Computed values

crystal  symmetry  case  functional  thermoelectric power (TEP) at room temperature with doping of 1e+18 per cubic centimetre [μV/K]  thermoelectric power (TEP) at room temperature with doping of 1e+19 per cubic centimetre [μV/K]  thermoelectric power (TEP) at room temperature with doping of 1e+20 per cubic centimetre [μV/K]  thermoelectric power (TEP) at room temperature with doping of 1e+21 per cubic centimetre [μV/K]
Ba2TbNbO6  I4/m  electrons  HSE06 hybrid DFT  -651  -453  -256  -85